DFT results

1. a 4-atom Rh cluster on α-cristobalite SiO2(101) with 4.9 NH2 per nm², unreacted with the surface: DFT (PBEsol) (remark: the same calculation in r2SCAN+rVV10 missed its lab check; may include a change of the surface itself; rests on an intact structure that is metastable against reacting with the surface; the surface is metastable, as it has a lower form; the flat form isn't level) energy change on going from the flat-lying to the heaped or upright form 0.09 eV
2. c-Si, $\mathrm{S_{Si}}$–$\mathrm{V_{Si}}$ pair, in its lowest form at each charge: hybrid DFT (HSE06) (remark: a charge isn't stable at this strain) E$_{f}$(ε) − E$_{f}$(0) for charge state q = -1 with E$_{F}$ at the VBM, biaxial strain ε = -2% in the (001) plane, most favorable orientation -589 meV, E$_{f}$(ε) − E$_{f}$(0) for charge state q = -1 with E$_{F}$ at the VBM, biaxial strain ε = +2% in the (001) plane, most favorable orientation -32 meV, formation enthalpy change of the defect in charge state -1 with uniaxial loading along [110] to -1% strain, preferred orientation, Fermi energy at the valence-band edge -256 meV
3. monoclinic HfO$_{2}$, $\mathrm{In_{Hf}}$–$\mathrm{N_{O}}$ pair, charge +3, spin 1/2, on the O site with 3 Hf at a mean 2.08 Å, about C1 symmetry, nucleus: In with 6 O at 2.07 to 2.26 Å, part of the defect, 2.93 Å from the atom with the most spin: DD-PBE0 on HSE06 geometries (remark: the isotropic part lacks core polarization) ¹¹⁵In isotropic hyperfine constant -7.17 MHz, axial component of the ¹¹⁵In hyperfine tensor, (A∥ − a$_{iso}$)/2 0.48 MHz